First-principles data

Calculations on ruthenium-site manganese in B20 RuGe (1/16 substitution) with r²SCAN yield a ΔE_sub of 0.09 eV. Calculations on hafnium-site titanium in ScHfTe4 (space group P2/m) (1/4 substitution) with MACE-MPA-0 (machine-learned potential) (remark: doubtful: it includes the strain energy of another functional's geometry) yield a ΔE_sub of 0.46 eV. With r²SCAN+D3(BJ), we obtain for indium-site lutetium (6-fold site) in In3Se4 (space group R-3m) (1/12 substitution) a ΔE_sub of -2.75 eV. With LDA, we obtain for tellurium-site iodine (next to 3 Sb) in BiSb2Te3 (space group P-3m1) (1/18 substitution) (remark: doubtful: it includes the strain energy of another functional's geometry) a ΔE_sub of 0.06 eV.